DFT results

Compound	Symmetry	Functional	Remark	Heat of formation [eV per atom]
Cr₃Al₄In₄	Cm	PET-OMat-S (machine-learned potential)	not the ground state; doubtful: it relaxed to a cell whose proportions differ from the given one's by over 8%	0.2
In₄Al₃Sb₂As₅	R3m	PET-MAD-S 1.6 (machine-learned potential)	-	-0.4
TiGe	Cmmm	DFT-PBEsol	-	-0.5
NbAuMg	P6₃/mmc	AM05	-	-0.1